Q: What does HSE12s give for the Zn3Cu2Sc2(100) surface (space group C2/m, #12) (12.5 Å film) (remark: doubtful: it includes the strain energy of another functional's geometry)?
A: The E_surf is 1.37 J m⁻².

Task: estimate the HSE result for the (110) surface of Ta2Nb2Ru (space group I4/mmm) (6.8 Å film) (remark: doubtful: it includes the strain energy of another functional's geometry).
Answer: E_surf 2.73 J m⁻²

Q: What does r²SCAN+SOC give for a neutral Al vacancy (site 2 of 3) in Y2IrPt3Al4 (space group P-4m2) (40-atom cell, from the pure elements) (remark: doubtful: it includes the strain energy of another functional's geometry)?
A: The ΔEf is 2.59 eV.

Q: What does GGA-PBEsol give for a (0001) slab of Ag3Mg (about 7 Å thick)?
A: The WF is 4.35 eV.

Task: estimate the N12 result for neutral vanadium on the Ni site (site 5 of 5) in Ni14MnV (space group P4/mmm, #123) (32-atom cell).
Answer: mean density of states in a window of roughly ±0.4 eV centred on EF 1.451 states/eV per atom, near-EF spin polarization -8.79 %, total magnetization of the cell 9.694 μB and max. atomic spin moment ms 2.957 μB

Task: estimate the PBEsol+DMFT result for Rh4Fe (space group I4/mmm, #139) (remark: not the ground state).
Answer: maximum long-time d-shell magnetic moment in the paramagnetic phase 2.345 μB and largest equal-time local magnetic moment of any d shell 2.715 μB

Q: What does GGA-PBEsol give for the CuTa(001) surface (space group P4/nmm, #129) (15.1 Å film)?
A: The mean density of states in a window of roughly ±0.2 eV centred on EF is 1.015 states/eV per atom.

Task: estimate the vdW-DF-cx result for the (101) surface of Pt5Zn (space group P4/mmm) (10.7 Å film).
Answer: WF 5.23 eV

Q: What does SevenNet-0 (machine-learned potential) give for Cu_Mg (site 1 of 2) in Pt12Mg3Ge (space group P4/mmm, #123) (1 in 6)?
A: The ΔE_sub is 2.01 eV.

Q: What does GGA-PBEsol give for the Pd2Pt5Fe5(100) surface (space group C2/m, #12) (6.0 Å film)?
A: The WF is 4.85 eV.

Task: estimate the r²SCAN result for Pt_Ni in Al2NiTi (space group P3m1, #156) (1 in 9).
Answer: mean density of states in a window of roughly ±0.4 eV centred on EF 0.611 states/eV per atom

Task: estimate the LDA result for ZnPSeS2 (space group C2/m, #12).
Answer: directionally averaged hole effective mass (harmonic mean) 0.608 m_0